Calculated properties

1. MnP-type NiSi in Pnma, species: O2: r2SCAN+rVV10 energy release (−ΔE) on reactive uptake of O₂ 8.84 eV per molecule, first-step O₂ uptake by mass 18.4 %
2. Nb₃TaHf₄O₁₈ in P1, No. 1: r2SCAN+rVV10 volume per atom 10.2 A^3/atom
3. ScCe₂B₅ in Pmma, No. 51: GGA-PBE E_f -0.56 eV per atom
4. Ti₃O₂ in Amm2, No. 38: r²SCAN volume per atom 11.8 A^3/atom
5. HgSrO₂ in P6₃/mmc, No. 194: GGA-PBE density ρ 6.36 g/cm^3, atomization energy per atom 3.72 eV per atom
6. TlHgInTe4 in I-4: r2SCAN+rVV10 compression modulus 28 GPa
7. NbAgLi₂O₄ in Cmcm, No. 63: r²SCAN density ρ 4.39 g/cm^3, atomization energy per atom 5.12 eV per atom
8. SiOI₂ in Cmc2₁, No. 36: r2SCAN+rVV10 density ρ 3.47 g/cm^3, energy above the convex hull of competing phases 75 meV atom⁻¹, atomization energy per atom 3.96 eV per atom